{"compound": "intermetallic YMg3Zn4", "space_group": "No. 123", "method": "r2SCAN", "Drude plasma energy ħΩ_p [eV]": 5.64, "r.m.s. Fermi speed [×10⁵ m/s]": 6.94, "product of electrical resistivity ρ and carrier mean free path λ [×10⁻¹⁶ Ω m²]": 12.7, "ω_p,min [eV]": 4.89, "Drude plasma energy (maximum over directions) [eV]": 5.98, "product of bulk resistivity and mean free path (ρ_0λ) along the optimal axis [×10⁻¹⁶ Ω m²]": 11.6}